With r2SCAN-D4/SMD//B3LYP-D4 with no outer waters, we obtain for the aqueous conversion of [Ca(C6H5O7)(H2O)5]⁻ (dodecahedral, singlet, ligand bound by 1 alcohol OH and 2 carboxyl O, protonated at coordinated alcohol O) to [Ca(C6H5O7)(H2O)4]⁻ (capped octahedral, singlet, ligand bound by 1 alcohol OH and 2 carboxyl O, protonated at coordinated alcohol O) (balanced by liquid water; ligand, in any protonation state: citrate) (remark: not checked against measurements) a standard Gibbs free energy change at 25 °C of -0.3 kJ/mol.
With HSE06 on r2SCAN geometries, we obtain for an O atom (bonded to 3 Ga; 2.86 Å from the defect) at interstitial H (charge -1; as H on metal; nearest metals Ga at 1.5 Å, Ga at 2.9 Å, Ga at 2.9 Å, Ga at 3.0 Å and Ga at 3.3 Å) in amorphous Ga2O3 (a-Ga2O3) (remark: such values missed their lab check; a learned potential made the glass; usually not the lowest form at this charge) a NQCC C_Q for ¹⁷O of 5.06 MHz.
With CCSD(T) with measured sublimation enthalpies, we obtain for the reaction Ir(C2H4)2(acac)(g) + 1/6 Zn(C2H5)2(g) → Ir(s) + 1/6 Zn(g) + 2 C2H4(g) + 11/6 C2H2(g) + 2 CO(g) + 5/2 H2(g) (acac: acetylacetonate) a ΔH_298K for the reaction of 5.91 eV.
With PBEsol ΔSCF on r2SCAN+rVV10 geometries, we obtain for a C atom (in C5MoO5; bonded to O and Mo; one of 5 alike) of the adsorbed product of the step Mo(CO)6 → Mo(CO)5* + CO* on clean Al(111) (0.91 nm⁻² coverage) (remark: its lab check passed, but had no case like this; the product may have lower forms) a C 1s core-electron binding energy (CEBE) from EF on a scale anchored to one measured line of 286.29 eV.
With rev-vdW-DF2, we obtain for *MoOCl3 → *MoOCl2 + *Cl on t-MoSi2(112) (tetragonal phase, Si-terminated) (remark: this method puts whole depositions too far uphill) a surface reaction energy ΔE, each adsorbate in its own cell of -0.94 eV.
Calculations on the reaction O-H* + Hf(NMe2)4 → O-Hf(NMe2)3* + HNMe2 (Hf(NMe2)4 = tetrakis(dimethylamido)hafnium) at a full inhibitor layer of hexamethyldisilazane (bound by SiMe3(NHSiMe3) + H* → SiC3H9* + SiC3H11N; 2.5 per nm²), less one molecule per cell, on a-HfO2 (6.7 OH/nm²) (1.19 nm² of surface per supercell) with rev-vdW-DF2//r2SCAN+rVV10 (remark: not checked against measurements; from a constrained structure, not a true saddle; one patch of a glass that a learned potential made; the top may be a constrained point on the way into the layer) yield an ETS relative to the separated reactants of -0.60 eV and a ΔE‡ shift of the TS level by the inhibitor (inhibited − uninhibited, best site on each) of 1.07 eV.
Calculations on the Sc–Cr pair (neutral atoms, isolated) (lowest-energy state found, with respect to the isolated atoms) with scalar-relativistic Hartree-Fock (remark: not checked against measurements) yield an interatomic potential energy U(r) at r = 1.1 Å of 46.61 eV, an interatomic potential energy U(r) at r = 1.2 Å of 31.09 eV, an interatomic potential energy U(r) at r = 1.3 Å of 21.23 eV, an interatomic potential energy U(r) at r = 1.4 Å of 14.98 eV, an interatomic potential energy U(r) at r = 1.5 Å of 10.91 eV and an interatomic potential energy U(r) at r = 1.6 Å of 8.160 eV.
With PBEsol (partly with r2SCAN force constants) + T-matrix and Boltzmann transport, we obtain for the Ge_P defect in GaP (gallium monophosphide) (defects of charge -1 at 1×10²⁰ cm⁻³, 300 K, single-mode relaxation time approximation, no scattering by free electrons or holes) (remark: the same calculation in r2SCAN missed its lab check on dopants that give free carriers; the defect's scattering is probably a little low) a frequency up to which the spectral thermal conductivity integrates to 50% of κ_lat of 1.6 THz and a cutoff phonon mean free path for 50% accumulation of κ_lat of 570 nm.